First-principles data

trigonal Nb2V4O9 (#158) by r2SCAN meta-GGA -> largest atomic moment 1.85 μB, magnetisation 0.00 T, lead of parallel spins over the best other order -234 meV per magnetic atom
monoclinic NdFeC2 (#9) by r2SCAN meta-GGA (remark: 4f moments left out) -> largest atomic moment 1.67 μB, magnetisation 0.00 T, size of the spin polarisation at Fermi level 0.00 %, lead of parallel spins over the best other order -84 meV per magnetic atom
orthorhombic ScCr2As2 (#63) by r2SCAN+rVV10 -> largest atomic moment 3.29 μB, magnetisation 0.02 T, size of the spin polarisation at Fermi level 39 %, lead of parallel spins over the best other order -262 meV per magnetic atom
monoclinic Mg2Fe2Se5 (#12) by r2SCAN+rVV10 -> largest atomic moment 2.81 μB, magnetisation 0.00 T, size of the spin polarisation at Fermi level 0.00 %, lead of parallel spins over the best other order -196 meV per magnetic atom
tetragonal Fe4CoAl5 (#83) by r2SCAN meta-GGA -> largest atomic moment 2.05 μB, magnetisation 0.00 T, size of the spin polarisation at Fermi level 0.00 %
CaTiP2O6 (P21) by r2SCAN+U (remark: the magnetic order is undecided) -> largest atomic moment 0.75 μB, magnetisation 0.05 T, lead of parallel spins over the best other order -2 meV per magnetic atom
monoclinic Sn2VO5 (#12) by r2SCAN+U+rVV10 (remark: the magnetic order is undecided) -> largest atomic moment 1.68 μB, magnetisation 0.29 T, size of the spin polarisation at Fermi level 38 %
CuRuO4 (P21/c) by r2SCAN+rVV10 -> largest atomic moment 0.73 μB, magnetisation 0.00 T, size of the spin polarisation at Fermi level 0.00 %, lead of parallel spins over the best other order -26.4 meV per magnetic atom
MnScThO5 (Pc) by r2SCAN+U (remark: the magnetic order is undecided) -> largest atomic moment 3.34 μB, magnetisation 0.00 T, lead of parallel spins over the best other order -1 meV per magnetic atom
MnTh2N3 (Immm) by r2SCAN meta-GGA -> largest atomic moment 2.39 μB, magnetisation 0.00 T, size of the spin polarisation at Fermi level 0.00 %, lead of parallel spins over the best other order -74.6 meV per magnetic atom
monoclinic CaNiIn2O5 (#12) by r2SCAN+U -> largest atomic moment 1.67 μB, magnetisation 0.00 T, lead of parallel spins over the best other order -32 meV per magnetic atom
rhombohedral Ti17CrO3 (#160) by GGA-PBEsol -> largest atomic moment 2.33 μB, magnetisation 0.00 T, size of the spin polarisation at Fermi level 0.00 %, lead of parallel spins over the best other order -26 meV per magnetic atom